{"formula": "Ba2ScBiO6", "sg": "Fm-3m", "xc": "DFT-r2SCAN", "volume [Å³/atom]": 14.8}